DFT results

Calculations on a surface W atom (bonded to 10 W, and to N of the adsorbate; level with the adsorbate-free surface's top heavy atom) beside reacted NF3 (split into N (on W) and 3 × F (on W)) on bare W(110) surface (0.88 nm⁻² coverage) with r²SCAN on r²SCAN+rVV10 geometries (remark: other products may be lower) yield a W Bader charge (ground state) of 0.46 e and a Bader atomic charge q(W) in the core-hole final state, hole charge counted of -0.09 e.